Simulation summary

[Boltzmann equation in the hybrid HSE06] SrO3 in Aea2, temperature: 300: phonon ⟨Γ/ω⟩ at room temperature (HSE06, BTE) = 11.69 %
[Boltzmann equation in the hybrid HSE06] Na4GaAl2Si3O12Cl in Cc, temperature: 300: phonon ⟨Γ/ω⟩ at room temperature (HSE06, BTE) = 2.29 %, κC/(κP + κC) at room temperature (phonon BTE, HSE06) = 11.00 %
[Boltzmann equation in the hybrid HSE06] Ag2SiS3 in Cmc21, temperature: 300: phonon ⟨Γ/ω⟩ at room temperature (HSE06, BTE) = 9.17 %
[Boltzmann equation in the hybrid HSE06] Rb2GeS3 in C2/m: phonon ⟨Γ/ω⟩ at room temperature (HSE06, BTE) = 8.36 %
[Boltzmann equation in the hybrid HSE06] Ba2CrNbO6 in R-3m, temperature: 300: phonon ⟨Γ/ω⟩ at room temperature (HSE06, BTE) = 2.26 %, κC/(κP + κC) at room temperature (phonon BTE, HSE06) = 14.27 %
[Boltzmann equation in the hybrid HSE06] Cs3Mn3V4O16 in P-1, temperature: 300: phonon ⟨Γ/ω⟩ at room temperature (HSE06, BTE) = 4.35 %, κC/(κP + κC) at room temperature (phonon BTE, HSE06) = 35.73 %
[Boltzmann equation in the hybrid HSE06] GdTiTaO6 in P312, temperature: 300: phonon ⟨Γ/ω⟩ at room temperature (HSE06, BTE) = 4.11 %, κC/(κP + κC) at room temperature (phonon BTE, HSE06) = 12.35 %
[Boltzmann equation in the hybrid HSE06] Na8BeAl4Si7O24Cl2 in P-4: phonon ⟨Γ/ω⟩ at room temperature (HSE06, BTE) = 22.49 %
[Boltzmann equation in the hybrid HSE06] Zn3Mo2O9 in P21/m, temperature: 300: phonon ⟨Γ/ω⟩ at room temperature (HSE06, BTE) = 13.98 %
[Boltzmann equation in the hybrid HSE06] GdRhTe in F-43m, temperature: 300: phonon ⟨Γ/ω⟩ at room temperature (HSE06, BTE) = 0.81 %
[Boltzmann equation in the hybrid HSE06] inverse trirutile Cr2WO6, temperature: 300: phonon ⟨Γ/ω⟩ at room temperature (HSE06, BTE) = 0.97 %, κC/(κP + κC) at room temperature (phonon BTE, HSE06) = 1.64 %
[Boltzmann equation in the hybrid HSE06] MnPd3O6 in Cmmm, temperature: 300: phonon ⟨Γ/ω⟩ at room temperature (HSE06, BTE) = 0.89 %, κC/(κP + κC) at room temperature (phonon BTE, HSE06) = 0.98 %
[Boltzmann equation in the hybrid HSE06] BaCu(PO4)F in P212121, temperature: 300: phonon ⟨Γ/ω⟩ at room temperature (HSE06, BTE) = 3.78 %, κC/(κP + κC) at room temperature (phonon BTE, HSE06) = 28.94 %
[Boltzmann equation in the hybrid HSE06] sodalite-type Ca4Al6O13, temperature: 300: phonon ⟨Γ/ω⟩ at room temperature (HSE06, BTE) = 1.30 %
[Boltzmann equation in the hybrid HSE06] ScCrTeO6 in P321, temperature: 300: phonon ⟨Γ/ω⟩ at room temperature (HSE06, BTE) = 0.84 %, κC/(κP + κC) at room temperature (phonon BTE, HSE06) = 3.62 %
[Boltzmann equation in the hybrid HSE06] CuNiMnO4 in P4122, temperature: 300: phonon ⟨Γ/ω⟩ at room temperature (HSE06, BTE) = 2.14 %, κC/(κP + κC) at room temperature (phonon BTE, HSE06) = 19.83 %
[Boltzmann equation in the hybrid HSE06] Tl2CdGeTe4 in I-42m: phonon ⟨Γ/ω⟩ at room temperature (HSE06, BTE) = 18.03 %
[Boltzmann equation in the hybrid HSE06+D3] ZrSnTe4 in Cmc21, temperature: 300 (remark: relaxed again to a volume 10% smaller than its try's): phonon ⟨Γ/ω⟩ at room temperature (HSE06, BTE) = 1.39 %, κC/(κP + κC) at room temperature (phonon BTE, HSE06) = 1.93 %
[Boltzmann equation in the hybrid HSE06] SrAg2GeS4 in I222, temperature: 300: phonon ⟨Γ/ω⟩ at room temperature (HSE06, BTE) = 13.31 %
[Boltzmann equation in the hybrid HSE06] CoCr2O4 spinel, temperature: 300: phonon ⟨Γ/ω⟩ at room temperature (HSE06, BTE) = 0.45 %, κC/(κP + κC) at room temperature (phonon BTE, HSE06) = 1.11 %
[Boltzmann equation in the hybrid HSE06] Ge3Sb4O12 in I-43d: phonon ⟨Γ/ω⟩ at room temperature (HSE06, BTE) = 2.22 %
[Boltzmann equation in the hybrid HSE06] Sr4Bi2O in I4mm, temperature: 300: phonon ⟨Γ/ω⟩ at room temperature (HSE06, BTE) = 8.16 %
[Boltzmann equation in the hybrid HSE06] BaAl4O7 in Pnma, temperature: 300: phonon ⟨Γ/ω⟩ at room temperature (HSE06, BTE) = 3.05 %, κC/(κP + κC) at room temperature (phonon BTE, HSE06) = 31.45 %
[Boltzmann equation in the hybrid HSE06] Gd2Cl3 in C2/m, temperature: 300: phonon ⟨Γ/ω⟩ at room temperature (HSE06, BTE) = 1.48 %, κC/(κP + κC) at room temperature (phonon BTE, HSE06) = 3.25 %